Simulation summary

crystal, symmetry, functional, volume [Å³/atom]
AlNbO4, P21/c, SevenNet-l3i5 (machine-learned potential), 10